DFT results

When the neutral tellurium vacancy in a sheet of InSiTe3 (30 atoms per supercell) is calculated with DFT (PBEsol) (remark: doubtful), the ionization energy is 5.13 eV.
We ran HSE06 hybrid DFT on the neutral copper vacancy in a sheet of SnCu2Cl6 (36 atoms per supercell) (remark: doubtful) and found that its ionization energy is 6.52 eV.
We ran rMS-RPBEl on the (001) WRh2O6 surface (space group P4_2/mnm, no. 136) (thickness t = 4.5 Å) and found that its ionization energy is 4.51 eV.
When a tellurium-on-chlorine substitution in a sheet of scandium oxide chloride (substitution level 1/8) is calculated with rSCAN (remark: doubtful), the ionization energy is 6.64 eV.
We ran DFT-LDA on the (100) HgCd2SSe2 surface (space group I-4m2, no. 119) (thickness t = 8.5 Å) and found that its ionization energy is 5.76 eV.
We ran r2SCAN+D3(BJ)-ATM on the (11-20) surface of Na2SrO2 (space group P-3m1) (9.4 Å film) and found that its ionization energy is 3.67 eV.
We ran r2SCAN meta-GGA on the (11-20) surface of Pb2SeTe (space group R3m) (4.3 Å film) and found that its ionization energy is 4.96 eV.
We ran HISS on Pb substituting for Sn in a sheet of Sn2HfF8 (1 in 8) (remark: doubtful) and found that its ionization energy is 7.42 eV.
We ran DFT (PBEsol) on the (001) Sr3Si2As4 surface (space group C2/c, no. 15) (thickness t = 12.4 Å) and found that its ionization energy is 4.23 eV.
We ran r2SCAN meta-GGA on the (001) pyrite-type GeN2 surface (space group Pa-3, no. 205) (thickness t = 9.4 Å) and found that its ionization energy is 5.18 eV.
We ran WC on the (010) PbCdAsP surface (space group Cc, no. 9) (thickness t = 8.6 Å) and found that its ionization energy is 4.93 eV.
We ran r2SCAN meta-GGA on the (100) NiRb2Br5 surface (space group I4mm, no. 107) (thickness t = 7.4 Å) and found that its ionization energy is 6.47 eV.
We ran r2SCAN+rVV10 on the (100) CoSrNa2O4 surface (space group I-4, no. 82) (thickness t = 8.5 Å) and found that its ionization energy is 5.19 eV.
We ran vdW-DF-cx on the (11-20) PdBaO3 surface (space group P6_3mc, no. 186) (thickness t = 11.3 Å) and found that its ionization energy is 4.38 eV.
When the (11-20) HgK2Cs2Sb2 surface (space group R-3m, no. 166) (thickness t = 15.2 Å) is calculated with TM, the ionization energy is 2.82 eV.
We ran DFT (PBEsol) on the (110) zinc blende boron monophosphide surface (thickness t = 14.4 Å) and found that its ionization energy is 5.50 eV.
We ran r2SCAN meta-GGA on the (110) Cu2MgSiS2Se2 surface (space group Fmm2, no. 42) (thickness t = 11.0 Å) and found that its ionization energy is 5.59 eV.
When the (010) In5Cl3I2 surface (space group C2/m, no. 12) (thickness t = 9.5 Å) is calculated with EV93, the ionization energy is 4.75 eV.
We ran rev-vdW-DF2 on the (010) surface of Ag2GeS3 (space group Cc) (12.1 Å film) and found that its ionization energy is 5.72 eV.
We ran DFT (PBEsol) on the (010) Pb3SeTe2 surface (space group C2/c, no. 15) (thickness t = 13.4 Å) and found that its ionization energy is 4.72 eV.
We ran HSE06 hybrid DFT on the (010) surface of CsNa2F3 (space group Immm) (9.1 Å film) and found that its ionization energy is 7.50 eV.
We ran SCAN+rVV10 on the (100) AuCuCs2Cl2Br4 surface (space group I4/mmm, no. 139) (thickness t = 14.9 Å) and found that its ionization energy is 6.02 eV.
We ran SOGGA on a sheet of WMo2S4Te2 (space group Cm) (2 layers) and found that its ionization energy is 4.98 eV.
When a two-dimensional crystal of TlHCl2 (space group P2_1/m, no. 11) (3 ML) is calculated with HSE06 hybrid DFT, the ionization energy is 7.33 eV.
When the (100) silver indium disulfide surface (space group Pmn2_1, no. 31) (thickness t = 10.3 Å) is calculated with r2SCAN meta-GGA, the ionization energy is 5.74 eV.
We ran HSE06 hybrid DFT on the (11-20) AlInBP3 surface (space group P3m1, no. 156) (thickness t = 3.7 Å) and found that its ionization energy is 6.04 eV.
We ran HISS on the (11-20) trizirconium tetranitride surface (space group R-3m, no. 166) (thickness t = 6.8 Å) and found that its ionization energy is 4.52 eV.
We ran DFT (PBEsol) on the (100) Zn3SSeTe surface (space group Imm2, no. 44) (thickness t = 4.0 Å) and found that its ionization energy is 5.22 eV.
When the (11-20) CuCaSb surface (space group P6_3/mmc, no. 194) (thickness t = 6.6 Å) is calculated with r2SCAN meta-GGA, the ionization energy is 4.29 eV.
We ran r2SCAN meta-GGA on the (001) TaVO4 surface (space group P2_1/c, no. 14) (thickness t = 7.5 Å) and found that its ionization energy is 4.65 eV.
We ran DFT-LDA on the (11-20) Cd2MgS2Te surface (space group P3m1, no. 156) (thickness t = 10.6 Å) and found that its ionization energy is 5.53 eV.
When the (100) surface of SrTcO3 (space group C2/m) (12.2 Å film) is calculated with DFT (PBEsol), the ionization energy is 3.50 eV.